Simulation summary

trigonal CuInSe$_{2}$ [P3m1, No. 156]; PET-MAD-S 1.6 (machine-learned potential); lowest zone-centre optic mode frequency (negative when imaginary) 33.11 cm⁻¹
orthorhombic Ta$_{2}$NbSi$_{6}$ [C222, No. 21]; GGA-PBEsol; lowest zone-centre optic mode frequency (negative when imaginary) 113.0 cm⁻¹